Computed values

Compound	Space group	Theory	Colour CIELAB (L*)	Colour CIELAB (a*)	Colour CIELAB (b*)	Colour CIELAB (C*)
HSeF	P1	r2SCAN+rVV10	65	3	8	8
tetragonal scandium iron cobalt phosphide (ScFeCoP2)	I-4m2, #119	r²SCAN	74	-3	2	4
cubic Ir7Zn intermetallic	Fm-3m, #225	r²SCAN	89	0.00	1	1
orthorhombic BaCaCuGe2Si	Fmmm, #69	r²SCAN	72	-1	0.00	1
trigonal Ti8C3Sb2N3	P-3m1, #164	r²SCAN	79	3	10	11
Ti4Fe2O	Fd-3m	r²SCAN	77	1	-1	1
tetragonal Sr2Ag3ZnAl4 intermetallic	P-4m2, #115	r²SCAN	87	-5	9	11
Hf6Al6N	Fd-3m	r²SCAN	77	-2	-1	2
orthorhombic lanthanum zirconium nitride (LaZr4N6)	Cmcm, #63	r²SCAN	54	-1	-12	13
tetragonal NiPd3Cu4 intermetallic	P4/mmm, #123	r²SCAN	83	1	4	4
rhombohedral Mg2Pd3Sn2 intermetallic	R3m, #160	r²SCAN	82	4	40	41
monoclinic BaRhPdBi2 intermetallic	P2_1/m, #11	r2SCAN+rVV10	71	4	15	16
tetragonal LaNiRhGaSn	P4/nmm, #129	r²SCAN	78	-1	5	5
FePd2Pt	P4/mmm	r²SCAN	86	0.00	3	3
orthorhombic ordered Sr0.5Ca0.5Pd5	Pmmm, #47	r²SCAN	83	1	4	4
monoclinic strontium calcium yttrium sulfide (SrCaY2S4)	P2/m, #10	r²SCAN	51	42	42	59
orthorhombic AgAu6Ga intermetallic	Amm2, #38	r²SCAN	88	1	14	14
tetragonal WPd14Cu intermetallic	P4/mmm, #123	r²SCAN	87	0.00	4	4
Ni2PtAu	Pmmm	r²SCAN	84	2	5	6
monoclinic LaPdCu intermetallic	C2/m, #12	r²SCAN	75	-1	1	2
YbAmO4	R-3m	r²SCAN	56	-9	19	21
monoclinic Sr2Pt2Au intermetallic	C2/c, #15	r²SCAN	73	0.00	3	3
monoclinic ordered SnTe0.2S0.8	C2/m, #12	r2SCAN+rVV10	81	1	-2	2
rhombohedral La2Ag12Al5 intermetallic	R-3m, #166	r²SCAN	82	2	6	7
Ca2Ir5B4	Fmmm	r²SCAN	74	-3	1	4
tetragonal Mg5Zn4Ga intermetallic	P4/mmm, #123	r²SCAN	91	10	2	10
Pd4CuAgAu2	P4/mmm	r²SCAN	81	1	7	7
orthorhombic tantalum silicide (Ta5Si)	Cmmm, #65	r²SCAN	80	1	5	6
Sr3Pd2Au2Ge4	Immm	r²SCAN	75	-2	8	8
tetragonal Mg4Ag15Sn intermetallic	P4/mmm, #123	r²SCAN	90	8	12	14
hexagonal LiRhCu6 intermetallic	P-6m2, #187	r²SCAN	83	0.00	2	2
monoclinic Pt8Cu2Ga intermetallic	C2/m, #12	r²SCAN	86	-1	4	4